{"formula": "polar orthorhombic (Pca21) Hf0.5Zr0.5O2 with uncompensated vacancies on 1.56% of the O sites", "case": "(001) film at +2% biaxial strain, one quasi-random Hf16Zr16O63 cell", "xc": "r²SCAN+rVV10", "mean bond distance of Hf to its bonded neighbours [Å]": 2.145}